{"formula": "RhCu4Zn5", "sg": "P4/mmm", "xc": "r2SCAN+SOC", "theoretical band gap [eV]": 0.0}
{"formula": "In2Al2As3Sb", "sg": "Cm", "xc": "HISS", "theoretical band gap [eV]": 1.2}
{"formula": "VIrCuGa", "case": "(110) film, about 10 Å thick, with Au for the outermost Cu", "xc": "r2SCAN", "theoretical band gap [eV]": 0.0}
{"formula": "TiTaMnIr", "sg": "F-43m", "case": "(110) surface, 4.3 Å film", "xc": "rMS-RPBEl", "theoretical band gap [eV]": 0.0}
{"formula": "Rb2GeClIBr2", "sg": "Immm", "xc": "PBEsol", "theoretical band gap [eV]": 0.8}
{"formula": "AuCu2InSn4", "sg": "P-3m1", "case": "(10-10) surface, 11.3 Å film", "xc": "HSE03", "theoretical band gap [eV]": 0.0}
{"formula": "Ga4AlP4As", "sg": "I-4m2", "xc": "HSE06", "theoretical band gap [eV]": 2.1}
{"formula": "VGe2O6(001)", "sg": "C2/c", "case": "film thickness 7.8 Å", "xc": "HSE06", "remark": "doubtful: the run may have ended in a false, metastable or unconverged electronic or spin state", "theoretical band gap [eV]": 0.0}
{"formula": "Na2TlPO4(100)", "sg": "I-42m", "case": "film thickness 11.2 Å", "xc": "PBEsol", "theoretical band gap [eV]": 2.6}
{"formula": "Bi2GeO5", "sg": "Cmc21", "xc": "evGW@r2SCAN", "theoretical band gap [eV]": 4.0, "lab value": "Bi2GeO5 (orthorhombic, Cmc21): optical gap = 3.35 eV (powder, nanostructure, from absorption edge near 370 nm, nanosheet microflowers, UV-vis diffuse reflectance)"}
{"formula": "Nb4AlB", "sg": "P4/mcc", "xc": "r2SCAN", "theoretical band gap [eV]": 0.0}
{"formula": "indium dibromide (InBr2)", "sg": "Pnna", "xc": "HSE06", "theoretical band gap [eV]": 3.5}